{"compound": "monoclinic HfPtS2Se4Sn", "space_group": "Cm, no. 8", "method": "r2SCAN+D3(BJ)", "average distance d_avg from Sn to the 6 nearest atoms [Å]": 2.650, "average distance d_avg from Hf to the 6 nearest atoms [Å]": 2.625}
{"compound": "trigonal ordered Hf0.6Ti0.4S0.4Se1.6", "space_group": "P3m1, no. 156", "method": "DFT-r2SCAN", "theoretical energy gap between occupied and unoccupied states [eV]": 0.101}
{"compound": "La2CuZn4Al3", "space_group": "P-4m2", "method": "DFT-PBEsol", "DOS near EF (about ±0.4 eV) [states/eV per atom]": 0.493}
{"compound": "tetragonal Ni4W", "space_group": "I4/m, no. 87", "method": "BEEF-vdW", "DOS near EF (about ±0.4 eV) [states/eV per atom]": 0.989}
{"compound": "monoclinic ordered CuAl0.5Ga0.5SeTe", "space_group": "C2, no. 5", "method": "DFT-HSE06", "theoretical band gap [eV]": 1.55}
{"compound": "orthorhombic Cd6SSe2Te3", "space_group": "Pmm2, no. 25", "system": "Sb at the Se position (SbSe), substitution level 1/4", "method": "DFT-PBEsol", "remark": "doubtful: it includes the strain energy of another functional's geometry", "substitutional energy [eV]": 2.03}
{"compound": "chalcopyrite zinc silicon arsenide", "system": "Te at the As position (TeAs), substitution level 1/16", "method": "DFT-PBEsol", "substitutional energy [eV]": 1.20}
{"compound": "Mg6YAg4", "space_group": "P-6m2", "method": "DFT (LDA)", "DOS near EF (about ±0.4 eV) [states/eV per atom]": 0.409}
{"compound": "monoclinic Ca3CuPd", "space_group": "P2_1/m, no. 11", "system": "(010)-oriented surface, film 6.3 angstroms in thickness", "method": "optB88-vdW", "surface energy per unit area [J/m2]": 0.96}
{"compound": "monoclinic GeSi6Sn5", "space_group": "Cm, no. 8", "system": "Mg at the Sn position (MgSn) (site 3 of 5), substitution level 1/15", "method": "DFT-HSE06", "DOS near EF (about ±0.4 eV) [states/eV per atom]": 0.086}
{"compound": "rhombohedral FHNiO", "space_group": "R3m, no. 160", "method": "DD-PBE0", "theoretical widest band gap in the vicinity of the Fermi level [eV]": 6.127, "theoretical energy gap between occupied and unoccupied states [eV]": 6.127, "highest spin moment of any atom [Bohr magnetons]": 1.746}
{"compound": "tetragonal CaCo2NSi2", "space_group": "I4/mmm, no. 139", "system": "O at the N position (ON), substitution level 1/5", "method": "DFT-PBEsol", "DOS near EF (about ±0.4 eV) [states/eV per atom]": 0.481}
{"compound": "tetragonal AlHfNbO6", "space_group": "P4_2nm, no. 102", "system": "neutral Nb-on-Hf antisite defect (NbHf), 36-atom simulation cell", "method": "HLE17", "theoretical widest band gap in the vicinity of the Fermi level [eV]": 1.561, "theoretical energy gap between occupied and unoccupied states [eV]": 0.903}
{"compound": "tetragonal Ba2CaCu2O6Zn", "space_group": "P4/mmm, no. 123", "method": "DFT-PBEsol", "stiffness matrix element C33 [GPa]": 121.6, "stiffness matrix element C44 [GPa]": 14.46, "Poisson's ratio νH in the Hill approximation": 0.330, "longitudinal acoustic velocity (polycrystalline average) [km s⁻¹]": 4.924, "polycrystalline shear wave velocity [km s⁻¹]": 2.483, "Debye temperature (elastic) [K]": 335.2}
{"compound": "monoclinic AlAsGa2Sb2", "space_group": "Pm, no. 6", "system": "In at the Ga position (InGa) (site 1 of 4), substitution level 1/8", "method": "DFT-r2SCAN", "substitutional energy [eV]": 0.34}
{"compound": "monoclinic AsSc3Te", "space_group": "P2_1/m, no. 11", "system": "(100)-oriented surface, film 19.2 angstroms in thickness", "method": "OFR2", "remark": "doubtful: it includes the strain energy of another functional's geometry", "surface energy per unit area [J/m2]": 1.02}
{"compound": "LiSr2Fe2N3", "space_group": "C2/c", "system": "In substituting for Fe, 1 in 8", "method": "r2SCAN+rVV10", "remark": "doubtful: it includes the strain energy of another functional's geometry", "substitutional energy [eV]": 2.37}
{"compound": "CaF2-type nickel disilicide", "method": "GAM", "DOS near EF (about ±0.4 eV) [states/eV per atom]": 0.297}
{"compound": "Ir3Ni", "system": "(100) film, about 8 Å thick", "method": "DFT-r2SCAN", "electron work function [eV]": 5.48}
{"compound": "monoclinic ordered BaAl1.5Ga0.5Se4", "space_group": "Pm, no. 6", "method": "DFT-PBEsol", "longitudinal acoustic velocity (polycrystalline average) [km s⁻¹]": 3.469, "polycrystalline shear wave velocity [km s⁻¹]": 1.961, "Debye temperature (elastic) [K]": 213.3}
{"compound": "In6GaBi", "space_group": "P4/mmm", "method": "DFT-r2SCAN", "DOS near EF (about ±0.4 eV) [states/eV per atom]": 0.440}
{"compound": "tetragonal AgCa2GaSe4", "space_group": "I-42m, no. 121", "method": "PET-OMat-S (machine-learned potential)", "stiffness matrix element C44 [GPa]": 5.50, "maximum phonon frequency at Γ (simulation cell) [cm⁻¹]": 216.1, "Poisson's ratio νH in the Hill approximation": 0.416, "longitudinal acoustic velocity (polycrystalline average) [km s⁻¹]": 3.492, "polycrystalline shear wave velocity [km s⁻¹]": 1.321, "Debye temperature (elastic) [K]": 142.5}
{"compound": "Pt6PdSn", "space_group": "P4/mmm", "system": "Cd substituting for Sn, 1 in 4", "method": "optB86b-vdW", "DOS near EF (about ±0.4 eV) [states/eV per atom]": 1.051}
{"compound": "monoclinic Mo8Nb2W", "space_group": "C2/m, no. 12", "system": "(001)-oriented surface, film 13.6 angstroms in thickness", "method": "DFT-PBEsol", "surface energy per unit area [J/m2]": 3.44}